lanthanum fluoride selenide (R-3m) was studied in DFT-PBEsol (remark: without LO-TO splitting), where its top optical phonon equals 365 cm⁻¹.

Cs3K2AuSb2 (R-3m) was studied in DFT-PBEsol (remark: without LO-TO splitting), where its top optical phonon equals 164 cm⁻¹.

Li2NaTaS4 (P-42m) ((001) in-plane biaxial strain of +4.5%) was studied in r²SCAN+D3(BJ) (remark: without LO-TO splitting), where its top optical phonon equals 441 cm⁻¹.

Within DFT-PBEsol, YSeO3F (P21/m) (uniaxial [100] strain of -1.5%) (remark: without LO-TO splitting) is found to have a top optical phonon of 839 cm⁻¹.

Sn3SSe3Te2 (P3m1) (on the lattice of Pt3SSe3Te2) was studied in r²SCAN+D3(BJ) (remark: without LO-TO splitting), where its top optical phonon equals 307 cm⁻¹.

Ru2NiAl3 (Cmmm) was studied in SevenNet-l3i5 (machine-learned potential) (remark: without LO-TO splitting), where its top optical phonon equals 341 cm⁻¹.

PdPtIn2 (Fm-3m) (keeping the PdNiIn2 lattice) was studied in DFT (r2SCAN) (remark: without LO-TO splitting), where its top optical phonon equals 168 cm⁻¹.

V6MoRh (Cmmm) was studied in hybrid DFT (HSE06) (remark: without LO-TO splitting), where its top optical phonon equals 328 cm⁻¹.

MnCo3Ga4 (P4/mmm) (uniaxial [001] strain of +2%) was studied in DFT (r2SCAN) (remark: without LO-TO splitting), where its top optical phonon equals 251 cm⁻¹.

In5AlN6 (P3m1) was studied in DFT-PBEsol (remark: without LO-TO splitting), where its top optical phonon equals 730 cm⁻¹.

HfCu2 (P6/mmm) was studied in HSEsol (remark: without LO-TO splitting), where its top optical phonon equals 235 cm⁻¹.

CsCdAs (C2/m) was studied in DFT-PBEsol (remark: without LO-TO splitting), where its top optical phonon equals 208 cm⁻¹.